Compound & Space group & Method & Remark & Alloy formation enthalpy from the I4mm parent compounds SrPdSi3 and SrPdGe3 [meV per atom] \\
\hline
Pd2Sr2Si3Ge3 & C2, no. 5 & MS-PBEl & doubtful: it includes the strain energy of another functional's geometry & 9.707 \\